First-principles data

| Crystal | Space group | Theory | Remark | Energy of mixing from Ta2O5 and Nb2O5 in the Cmmm structure [meV/atom] |
|---|---|---|---|---|
| ordered Ta₀.₅Nb₁.₅O₅ | Cm, #8 | DFT-LDA | doubtful: the cell and its end members may not have kept one structure | -0.429 |